Computed values

* Zn₃CdTe₄ (space group P4̄3m, no. 215), native Zn interstitial: r2SCAN+rVV10 with HSE06 band edges zero-phonon line energy E_ZPL for capture of a hole by the defect with charge +1 1.15 eV, E_rel (h⁺ capture at q = +1) 0.30 eV, free-to-bound emission peak (radiative hole capture, initial q = +1) 0.86 eV, full width at half maximum of the emission band at 300 K for hole capture at charge +1 0.30 eV
* monoclinic ZrO₂ (space group P2₁/c, no. 14), Nb–O defect pair (Nb_Zr–Oᵢ): HSE06 (remark: Nb_Zr–O_i(-3) is lower with its parts further apart; the host may rearrange around Nb_Zr–O_i(-3)) binding energy E_b for Fermi level at the conduction band minimum (energy cost of separating the pair) -0.45 eV
* BN (space group F-43m), S on N's site next to S on N's site: HSE06 ε(2+/0) − E_v 5.14 eV, E_c − ε(2+/0) 0.65 eV
* sapphire (Al₂O₃), Cl–Si defect pair (Cl_O–Si_Al): HSE06 binding energy E_b for Cl_O• + Si_Al• → (Cl_O–Si_Al)•• (energy cost of separating the pair) -0.44 eV, binding energy E_b for Cl_O• + Si_Al′ → (Cl_O–Si_Al)× (energy cost of separating the pair) 1.48 eV
* PbCrO₄B(100) surface (space group Pnma, no. 62), top layer O (out of 3 O), then B, 2 O (out of 3 O) and O, from the bulk band edges: HSE06 EA 3.54 eV
* rock salt MgSe (space group Fm3̄m, no. 225), Li interstitial, in the growth limit that most favours this defect: r2SCAN with HSE06 band edges midgap formation energy 0.41 eV
* CrRbI₃(110) surface (space group C2/c, no. 15), top layer RbI, then Rb: r2SCAN+U+rVV10 local moment on the chromium atoms nearest the surface 3.73 μ_B
* La₅CaN₆ (space group C2/m, no. 12), neutral Ca vacancy defect, Ca-rich regime: r2SCAN defect formation energy without geometry optimisation 6.62 eV, net magnetic moment change Δμ 3.8 μ_B